Computed values

non-crystalline InGaZnO4 formed by cooling at 3 kelvin per picosecond, H atom (neighbours Zn at 1.81 Å (which has 4 O), Zn at 1.94 Å (4 O); nearest O at 2.32 and 2.58 Å) with the most spin in its sphere at interstitial H (charge 0; as H on metal; nearest metals Zn at 1.8 Å, Zn at 1.9 Å, Ga at 2.5 Å, Zn at 2.8 Å and Ga at 3.2 Å) | LAK on r2SCAN geometries (remark: a learned potential made the glass; the structure isn't a minimum in HSE06; this form is never the stable one in HSE06) | ¹H isotropic hyperfine coupling constant: 766 MHz | smallest-magnitude eigenvalue of the ¹H hyperfine matrix: 765 MHz | ¹H hyperfine interaction along the principal axis of second-strongest coupling: 765 MHz | ¹H HFCC (largest-magnitude principal component): 767 MHz